crystal, symmetry, theory, result
Y2Ru2Sn, Immm, r2SCAN meta-GGA, unscreened plasma energy of the conduction electrons 3.39 eV; minimum unscreened ħω_p over polarizations 3.28 eV; lowest plasmon energy 13.71 eV; solar absorptance at zero transmittance 44 %; T_vis of a 10 nm film 25 %; width of the hyperbolic region 0.00 eV
ZrPd8Al2, C2/m, r2SCAN meta-GGA, unscreened plasma energy of the conduction electrons 3.74 eV; minimum unscreened ħω_p over polarizations 3.35 eV; solar absorptance at zero transmittance 40 %; T_vis of a 10 nm film 22 %; width of the hyperbolic region 0.00 eV; mean imaginary dielectric constant ε₂ due to interband transitions at wavelengths of 800 to 2500 nm 41